{"compound": "intermetallic CoIr₅", "space_group": "Cmmm, #65", "method": "r²SCAN", "bulk modulus [GPa]": 337}
{"compound": "ordered Mg₀.₂₅Hg₀.₂₅Zn₀.₅S", "space_group": "I4̄, #82", "method": "HSE", "computed band gap [eV]": 2.59}
{"compound": "Ba6YO7", "space_group": "R-3", "method": "r2SCAN+rVV10", "net magnetic moment [μB per atom]": 0.00}
{"compound": "AlBaBO₄", "space_group": "Cm, #8", "system": "Ni at the Al position (Ni_{Al})", "method": "the study of a defect in DD-RSH-CAM (in r2SCAN's lattice)", "defect's donor level by DD-RSH-CAM, below the conduction-band bottom [eV]": 6.49}
{"compound": "gadolinium indium oxide Gd₃InO₆", "space_group": "Ia3̄, #206", "method": "HSE", "computed least direct gap [eV]": 3.72}
{"compound": "ZnBaGeSe₄", "space_group": "Ama2, #40", "method": "r2SCAN+rVV10", "volume [Å³ per atom]": 28.5}
{"compound": "calcium thorium nitride CaThN₂", "space_group": "R3̄m, #166", "method": "HSE", "complexity factor of the electrons in HSE06": 4, "electron mass in HSE06, in the lightest direction [mₑ]": 0.40, "electron mass in HSE06, in the heaviest direction [mₑ]": 0.48, "assured complexity factor of the electrons in HSE06": 4, "assured density-of-states mass of the electrons in HSE06 [mₑ]": 1.13, "least vertical distance from the electrons' band to the next, near its edge, in HSE06, up to 5 eV [eV]": 3.01}
{"compound": "iridium zinc silicide Ir₁₆ZnSi₁₅", "space_group": "Cm, #8", "system": "dilute Zn solute", "method": "r²SCAN", "remark": "with the Zn on Ir", "heat of solution of the dopant [eV]": 0.25, "heat of solution of the dopant at saturation [eV]": 0.40, "change of volume by one atom of the dopant [Å³]": 2.1, "binding energy of the dopant with a vacancy [eV]": -0.35}
{"compound": "MnTaNbO6", "space_group": "P21212", "system": "(111) surface", "method": "r²SCAN", "surface energy [J/m²]": 1.14}
{"compound": "(001) β′-RuTa surface", "method": "r²SCAN", "surface energy [J/m²]": 2.61}
{"compound": "rhodium telluride Rh₉Te₁₆", "space_group": "P2/m, #10", "method": "r2SCAN+rVV10", "density [g/cm³]": 8.40, "energy above competing phases [meV/atom]": 22, "cohesive energy [eV/atom]": 4.14, "states at Fermi level [per eV per atom]": 0.51}
{"compound": "sodium zirconium oxide Na₂ZrO₃", "space_group": "C2/m, #12", "system": "(101̄) surface", "method": "r²SCAN", "surface energy [J/m²]": 0.82}
{"compound": "calcium yttrium oxide Ca₂YO₃", "space_group": "Immm, #71", "method": "r²SCAN", "elongation of the equilibrium shape": 1.02, "flatness of the equilibrium shape": 1.02, "share of the equilibrium shape on its main form of face [%]": 35, "mean surface energy of the equilibrium shape [J/m²]": 0.727, "formation energy of a 5 nm particle [eV per atom]": -3.045, "sphericity of the equilibrium shape": 0.92}
{"compound": "silver zinc gallium sulfide AgZn₃GaS₅", "space_group": "P1, #1", "system": "Sn at the Ga position (Sn_{Ga})", "method": "the study of a defect (r2SCAN, against HSE06's band edges)", "defect's formation energy in mid-gap, under the growth that favours it [eV]": 0.52}
{"compound": "SnTa2O6", "space_group": "C2/c", "system": "O on Sn's site", "method": "the study of a defect (r2SCAN, against HSE06's band edges, with one trapped carrier's self-interaction removed)", "defect's formation energy in mid-gap, under the growth that favours it [eV]": 3.33, "defect's formation energy in mid-gap on its cheapest site, under the growth that favours it [eV]": 3.33}
{"compound": "lanthanum platinum telluride La₄PtTe₃", "space_group": "Cmmm, #65", "method": "r²SCAN", "volume [Å³ per atom]": 33.1}
{"compound": "(112̄2) 8H-ZnS surface", "method": "r2SCAN+rVV10", "surface energy [J/m²]": 0.88}
{"compound": "PrGd7Mo12O48", "space_group": "Cm", "method": "r²SCAN", "remark": "4f moments left out; the magnetic order is undecided", "net magnetic moment [μB per atom]": 0.10}
{"compound": "(211) B2 OsSi surface", "method": "r²SCAN", "surface energy [J/m²]": 2.20}
{"compound": "calcium rhodium germanide CaRhGe₃", "space_group": "I4mm, #107", "system": "(213) surface", "method": "r²SCAN", "surface energy [J/m²]": 0.98}
{"compound": "IrSbSe4", "space_group": "C2/m", "method": "r2SCAN+rVV10", "volume [Å³ per atom]": 23.9}
{"compound": "yttrium vanadium oxide YVO₃", "space_group": "Pnma, #62", "system": "bands: r2scan", "method": "constrained RPA (on r2SCAN's bands without spin)", "repulsion U in the frontier d bands by constrained RPA [eV]": 3.6, "Hund's coupling J in the frontier d bands by constrained RPA [eV]": 0.42, "ratio U/W of the frontier d bands by constrained RPA": 2.20, "ratio of the cost of moving an electron between two ions to its orbitals' spread by hopping": 1.74}
{"compound": "CoLaAsH", "space_group": "P4/nmm, #129", "method": "r²SCAN", "bulk modulus [GPa]": 85}
{"compound": "(110) In₂ZnGeN₄ surface", "space_group": "I4̄2m, #121", "method": "r2SCAN+rVV10", "surface energy [J/m²]": 1.88}